- NaLaNb2O7 (I-4m2): r²SCAN theoretical lowest direct bandgap 2.32 eV
- tetragonal CoBa2F6 (I4/mmm): HSE06 theoretical lowest direct bandgap 5.04 eV
- triclinic C11H18N4O5SZn (P-1): HSE06 theoretical lowest direct bandgap 5.42 eV, theoretical energy gap including spin-orbit interaction 5.42 eV
- Rb2KAlH6 (Fm-3m): HSE06 theoretical lowest direct bandgap 4.37 eV, theoretical energy gap including spin-orbit interaction 3.98 eV
- monoclinic AcLa2Rb3Se6 (C2/m): HSE06 theoretical lowest direct bandgap 3.29 eV, theoretical energy gap including spin-orbit interaction 2.93 eV, theoretical direct band gap with SOC 3.22 eV
- orthorhombic Pu2NiSrN4 (Cmcm): HSE06 theoretical lowest direct bandgap 0.68 eV
- tetragonal Np2BaCs2O7 (I4/mmm): HSE06 theoretical lowest direct bandgap 3.15 eV
- monoclinic C14H14ClNO5 (P21): HSE06 theoretical lowest direct bandgap 3.06 eV, theoretical energy gap including spin-orbit interaction 3.06 eV
- monoclinic V2CuBaNa2O8 (C2/c): HSE06 theoretical lowest direct bandgap 3.92 eV
- cubic Hf6CoCl15 (Im-3m): r²SCAN theoretical lowest direct bandgap 1.56 eV, theoretical energy gap including spin-orbit interaction 1.44 eV
- CuAlF6 (R-3): HSE06 theoretical lowest direct bandgap 3.85 eV
- rhombohedral PaInMg2O6 (R3): HSE06 theoretical lowest direct bandgap 5.18 eV, theoretical energy gap including spin-orbit interaction 4.90 eV, theoretical direct band gap with SOC 5.01 eV